First-principles data

bare Cu(111), surface Cu atom (bonded to H and 9 Cu; level with the adsorbate-free surface's top heavy atom; one of 2 alike) beside reacted AlH3(NEtMe2) (split into C4H13AlN (on Cu) and H (on Cu)), coverage 1.14 per nm²; PBEsol ΔSCF on r2SCAN+rVV10 geometries (remark: its lab check passed, but had no case like this; other products may be lower); core-level Cu 2p3/2 binding energy (from the Fermi level, calibrated to one measured line): 932.71 eV; core-level Cu 2p3/2 binding-energy shift (relative to the substrate's own line): -0.10 eV